We ran DFT-r2SCAN on the La-Ni-Rh compound LaNi4Rh [Cmmm] and found that its principal EFG component Vzz at the La site is 6.95 ×10²¹ V/m², its EFG asymmetry (La) is 0.63, its La NQCC (absolute value) is 34.6 MHz, its highest La NQR frequency is 7.11 MHz, its principal EFG component Vzz at the Rh site is -8.53 ×10²¹ V/m² and its EFG asymmetry (Rh) is 0.61.
When Ga2O14P4Sr [P-1] is calculated with DFT-r2SCAN, the shear modulus is 51.0 GPa, the Young's modulus E is 128 GPa, the Poisson's ratio is 0.26, the density ρ is 3.85 g/cm^3, the B is 82.0 GPa and the A^U is 0.93.
We ran r2SCAN+U on Cr2Ge4MgO12 [C2] and found that its formation energy from the elements is -2.12 eV per atom.
When the La-Cu-Ag-Sn compound La2Cu3AgSn4 [P-4m2] is calculated with DFT-r2SCAN, the formation energy from the elements is -0.48 eV per atom.
When Ba2Au2In3 [C2/m] is calculated with DFT-r2SCAN, the perceptual lightness L* is 82, the redness (a*) is 1, the colour coordinate b* is 8 and the chroma (C*ab) is 8.
We ran DFT-r2SCAN on Pd5TlSe (palladium thallium selenide) [P4/mmm] and found that its dNN(Pd–Se) is 2.55 Å, its distance between nearest palladium atoms is 2.87 Å and its dNN(Pd–Tl) is 2.87 Å.
We ran r2SCAN+U on Ag2CuMnO4 (silver copper manganese oxide) [P2/m] and found that its convex hull distance ΔE_hull is 51 meV atom⁻¹ and its density ρ is 6.96 g/cm^3.
We ran r2SCAN+rVV10 on the Pd-Sn-Bi compound PdSnBi [F-43m] and found that its density of states at the Fermi energy including spin-orbit interaction is 0.61 per eV per atom.
We ran DFT-HSE06 on Ra3Pa2O7 (radium protactinium oxide) [I4/mmm] and found that its theoretical minimum direct band gap is 0.73 eV.
We ran DFT-r2SCAN on the Sc-Ni-Ga compound Sc3Ni8Ga4 [Fm-3m] and found that its number of electrons in occupied 4p states per Ga atom is 2.7 and its EF-referenced center of mass of the occupied Ga 4p partial DOS is -3.34 eV.
When the Mg-Au-Sn compound Mg8Au3Sn2 [Cmmm] is calculated with DFT-r2SCAN, the optical absorption per unit volume of a small spherical particle in water between 400 and 700 nm is 15 μm²/μm³ and the optical absorption per unit volume of a small spherical particle in water between 700 and 1350 nm is 5.4 μm²/μm³.
When Zr4N3 (zirconium nitride) [C2/m] is calculated with DFT-r2SCAN, the interband part of Im ε(ω) at a photon energy of 0.5 eV is 35, the interband part of Im ε(ω) at a photon energy of 0.75 eV is 23, the interband part of Im ε(ω) at a photon energy of 1 eV is 20, the interband part of Im ε(ω) at a photon energy of 1.25 eV is 19, the interband part of Im ε(ω) at a photon energy of 1.5 eV is 21 and the interband part of Im ε(ω) at a photon energy of 2 eV is 16.
When LiAc4CuO8 (lithium actinium copper oxide) [Cmmm] is calculated with r2SCAN shifted to the HSE06 gap, the real part of the refractive index for E ∥ a at 589 nm is 2.47, the index of refraction for b-polarized light (589 nm) is 2.11 and the n (E ∥ c, λ = 589 nm) is 2.46.
When the Nb-Pd-In compound NbPd4In [C2/m] is calculated with DFT-r2SCAN, the principal EFG component Vzz at the Nb site is -1.73 ×10²¹ V/m², the EFG asymmetry (Nb) is 0.59, the Nb NQCC (absolute value) is 13.4 MHz, the highest Nb NQR frequency is 2.17 MHz, the principal EFG component Vzz at the In site is 5.39 ×10²¹ V/m² and the EFG asymmetry (In) is 0.57.
When elemental phosphorus (P) [P2/m] is calculated with r2SCAN+rVV10 shifted to the HSE06 gap, the n (λ = 589 nm, E at 28° to c) is 3.20, the n (λ = 589 nm, E at 42° to a) is 3.67 and the index of refraction for b-polarized light (589 nm) is 3.75. In experiments on P (tetragonal red (red P-IV)), the refractive index is 2.72 (single crystal, in the basal plane).
We ran DFT-r2SCAN on Sc3VO7 (scandium vanadium oxide) [C222_1] and found that its electron band mass is 2.20 m₀.